Computed values

Compound, Symmetry, Case, Functional, Work function [eV], experimental value
Hf₂CoSi₂(20-1) surface, C2/m, -, r2SCAN, 3.5, -
CsCl-type ScZn(111) surface, -, -, r2SCAN, 3.4, -
Y₅Sb₃(10-12) surface, P6₃/mcm, -, r2SCAN, 3.3, -
hcp hafnium metal(11-21) surface, -, -, r2SCAN, 3.4, "Hf (hcp, P63/mmc): work function 3.9 eV (photoemission)"
HfNbGe, I4/mmm, (001) surface, r2SCAN, 3.2, -
La₃Pd₄(4-3-11) surface, R-3, -, r2SCAN+rVV10, 3.1, -
Zr5Mo, C2/m, (101) surface, r2SCAN, 4.1, -
Y₂Ir₅B₄(010) surface, Fmmm, -, PBEsol, 3.6, -
Nb2CuSi2, P4/mbm, (201) surface, r2SCAN, 4.6, -
Ba₂Ca₂Al₁₅(0001) surface, R-3m, another cut, r2SCAN, 3.0, -
TaNb2Au, Cmmm, (010) surface, r2SCAN, 4.5, -
Ba₂TaO₄(001) surface, I4/mmm, -, r2SCAN, 2.6, -
BiScS₂(11-1) surface, P2₁/m, -, r2SCAN, 4.3, -
Nb₅Ga₁₃(110) surface, Cmmm, -, r2SCAN, 4.3, -
Lu2Fe3Al, R-3m, (0001) surface, r2SCAN, 3.3, -
TmAuAl2, Cmcm, (112) surface, r2SCAN, 4.1, -
Sm₂Ir₂Cd(112) surface, Immm, -, r2SCAN, 3.4, -
ordered TiGe₀.₅Si₁.₅(130) surface, C222₁, -, PBEsol, 4.2, -
CePt2Si2, P4/nmm, (111) surface, r2SCAN, 4.1, -
LaY₂Ge₄(114) surface, Immm, -, r2SCAN, 3.5, -
CaNb₂Ir₂(001) surface, I4/mmm, -, r2SCAN+rVV10, 3.2, -
HfAl₂Ge(110) surface, I4/mmm, -, r2SCAN, 4.1, -
Gd₂RuGa₄Sn₂(001) surface, I4/mmm, -, r2SCAN, 3.7, -
CaCu₂Si₂(102) surface, I4/mmm, -, r2SCAN, 3.5, -
LiMgCuAl(100) surface, F-43m, -, r2SCAN, 3.5, -
HfTaAl6, P4/mmm, (101) surface, PBEsol, 4.3, -
Ta₂Ni₅(100) surface, Ibam, no spin, r2SCAN, 4.6, -
Ca₅Sn₃O(112) surface, I4/mcm, -, r2SCAN, 2.9, -
Fe4Co, I4/mmm, (110) surface, r2SCAN, 4.9, -
Pr₂Ir₃Al(0001) surface, P6₃/mmc, -, PBEsol, 2.7, -
Ta₄Fe₄Si₇(310) surface, I4/mmm, -, r2SCAN, 4.6, -
YPd₂In₂(013) surface, P2₁/m, -, r2SCAN, 3.8, -